Simulation summary

Compound  Space group  Case  Theory  Remark  Result  experiment
CsGaPH  P3m1, #156  -  r2SCAN+D4  -  lowest optical phonon at the zone centre (negative if imaginary) 73.25 cm⁻¹; mean electronic relative permittivity 6.259; long-wavelength refractive index (mean over directions) 2.502  -
L12 MnNi3  -  -  LDA (VWN)  -  magnetic moment 1.09 μB/atom  saturation moment per atom = 1.02 μB (Cu3Au type (L1_2))
ordered Mg0.5HgZn0.5BeS3  Cm, #8  -  DFT (r2SCAN)  -  density 4.860 g/cm³; mean distance to the nearest neighbour 2.232 Å; lattice constant a 20.08 Å; lattice constant b 3.767 Å; lattice constant c 6.335 Å; β of the conventional cell 90.05 °  -
V4AgAlC2  P-6m2  -  MS2  -  theoretical band gap 0.00 eV  -
BaSr2CaTe4  Cmmm  -  DFT (PBEsol)  -  volume 36.2 Å³/atom  -
Au2Ag5  C2/m, #12  -  HSEsol+SOC  -  theoretical band gap 0.00 eV  -
monoclinic NiP2  C2/c, #15  (010) biaxial strain, ε = -1.5%  PET-OMat-S (machine-learned potential)  without LO-TO splitting  highest zone-center phonon 466 cm-1  -
SrPt2Hg3  P6/mmm  -  hybrid DFT (HSE06)  -  elastic constant C33 172.9 GPa; elastic constant C44 36.41 GPa; Poisson's ratio (Hill average) 0.352; longitudinal speed of sound in a polycrystal 3.063 km/s; transverse speed of sound in a polycrystal 1.465 km/s; elastic Debye temperature 173.4 K  -